At the LDA level, MoNi$_4$Pd$_2$Zn (P$\bar{4}$m2) shows a mean density of states in a window of roughly ±0.2 eV centred on E$_F$ of 0.464 states/eV per atom.